Computed values

an Au (111)/Si3Ge (112) [diamond structure (110)] stack was studied in r²SCAN+rVV10 (remark: this method failed a lab check: work of separation), where its ideal work of separation equals 2.33 J m⁻².
Within r²SCAN+rVV10, P63/mmc AuSn(10-10) on P42/ncm AuI(001) (remark: this method failed a lab check: work of separation) is found to have an ideal work of separation of 0.334 J m⁻².
I-42d ZnGeP2(110) on R-3m NaHoS2(10-14) was studied in r²SCAN+rVV10, where its ideal work of separation equals 0.654 J m⁻², its shortest distance across the interface equals 2.37 Å and its interface dipole (ID) equals 1.24 eV.
I4/mcm W5Si3(110) on Pbcm CaNb2O4(011) was studied in r²SCAN+rVV10 (remark: this method failed a lab check: work of separation), where its ideal work of separation equals 2.61 J m⁻².
Pnnm FeSe2(101) on P-3m1 CaCd2P2(10-11) was studied in r²SCAN+rVV10, where its ideal work of separation equals 0.542 J m⁻², its shortest distance across the interface equals 2.74 Å and its interface dipole (ID) equals 0.322 eV.
a ScS (100)/CaZn2As2 (0001) stack was studied in r²SCAN+rVV10 (remark: this method failed a lab check: work of separation), where its ideal work of separation equals 0.832 J m⁻².
Within r²SCAN+rVV10, F-43m SiGe(110) on C2/m Al2O3(100) is found to have an ideal work of separation of 0.281 J m⁻², a shortest distance across the interface of 1.70 Å and an interface dipole (ID) of 0.787 eV.
R-3 MnTiO3(01-12) on Pbam Ca2SnO4(010) was studied in r²SCAN+rVV10, where its ideal work of separation equals 1.62 J m⁻², its shortest distance across the interface equals 1.86 Å and its interface dipole (ID) equals 1.37 eV.
Within r²SCAN+rVV10, a Sr3P2O8 (0001)/SnS2 (0001) stack is found to have an ideal work of separation of 0.292 J m⁻², a shortest distance across the interface of 3.15 Å and an interface dipole (ID) of -0.827 eV.
R-3c Zr3O(0001) on R-3m GeSb2Te4(0001) was studied in r²SCAN+rVV10 (remark: this method failed a lab check: work of separation), where its ideal work of separation equals 2.23 J m⁻².
Within r²SCAN+rVV10, a KTaO3 (100)/InGaN2 (100) [wurtzite (11-20)] stack is found to have an ideal work of separation of 0.808 J m⁻², a shortest distance across the interface of 2.22 Å and an interface dipole (ID) of -2.51 eV.
Within r²SCAN+rVV10, a CaO (100)/AlGaAs2 (100) [zincblende (110)] stack is found to have an ideal work of separation of 0.773 J m⁻², a shortest distance across the interface of 1.83 Å and an interface dipole (ID) of -3.05 eV.
Within r²SCAN+rVV10, a CoPt (101)/Ti6Ge5 (110) stack is found to have an ideal work of separation of 4.17 J m⁻², a shortest distance across the interface of 2.43 Å and a contact potential difference of 0.582 eV.
Within r²SCAN+rVV10, P4/mbm YB4(100) on P63/mmc Ru(0001) is found to have an ideal work of separation of 3.16 J m⁻², a shortest distance across the interface of 2.21 Å and a contact potential difference of -1.39 eV.
an InAs (110)/GaP (110) stack was studied in r²SCAN+rVV10, where its ideal work of separation equals 0.808 J m⁻², its shortest distance across the interface equals 2.34 Å and its interface dipole (ID) equals -0.253 eV.
Within r²SCAN+rVV10, P63/m Si3N4(11-20) on I-42d ZnSnP2(101), fit 2 is found to have an ideal work of separation of 1.96 J m⁻², a shortest distance across the interface of 1.74 Å and an interface dipole (ID) of 2.06 eV.